Calculated properties

## ordered TiTe1.5Se1.5 [Pm, no. 6]
r2SCAN+rVV10 results
remark: doubtful: it includes the strain energy of another functional's geometry
energy of mixing ΔE_mix (reference states: TiSe3 and TiTe3, both in space group P21/m): 8.169 meV atom⁻¹

## P2WO8 [C2/m, no. 12]
hybrid DFT (HSE06) results
calculated max. energy gap near EF: 3.622 eV
calculated HOMO-LUMO energy gap ΔEHL: 3.622 eV

## CeYRh2P2 [Pc, no. 7]
DFT (PBEsol) results
electronic DOS in a window of about ±0.4 eV centered on the Fermi energy: 1.427 states/eV per atom
energy of mixing ΔE_mix (reference states: YRhP and CeRhP, both in space group I41md): 1.231 meV atom⁻¹

## Zr6GeBi2 [P-62m, no. 189]
PET-OMat-S (machine-learned potential) results
bulk modulus B0: 100 GPa

## Zr2MoSi2 [P4/mbm, no. 127]
OFR2 results
ΔEf: -0.81 eV/atom

## MgCdZn2Se4 [Cm], (010) surface, 6.2 Å film
hybrid DFT (HSE06) results
nearest-neighbor distance averaged over all atoms: 2.462 angstrom
separation of the film's two opposite outermost atomic planes: 4.527 angstrom
min. internuclear distance: 2.388 angstrom

## CuRhF6 [R-3]
AM05 results
max. atomic spin moment ms: 0.686 μB

## CsMoTeO6 [P312, no. 149], (11-20) surface, 10.7 Å thick film
hybrid DFT (HSE06) results
E_vac − E_VBM: 8.03 eV

## BaCaBi [P4/nmm, no. 129]
vdW-DF2 results
mean atomic volume: 42.1 Å3/atom

## SrBi2Al2O7 [R32, no. 155], point defect Sn_Bi, on 1 of 8 sublattice sites
hybrid DFT (HSE06) results
calculated max. energy gap near EF: 1.961 eV
calculated HOMO-LUMO energy gap ΔEHL: 1.912 eV
net spin magnetic moment per cell: 1 μB
max. atomic spin moment ms: 0.111 μB

## CrPd2O6 [C2/m], sheet, 1 layer
hybrid DFT (HSE06) results
total magnetic moment per atom: 0.22 μB per atom

## ScFe4Si2 [P42/mnm], neutral Si vacancy, 28-atom cell
hybrid DFT (HSE06) results
electronic DOS in a window of about ±0.4 eV centered on the Fermi energy: 0.433 states/eV per atom
near-EF spin polarization: -22.84 %
net spin magnetic moment per cell: 39.86 μB
max. atomic spin moment ms: 2.905 μB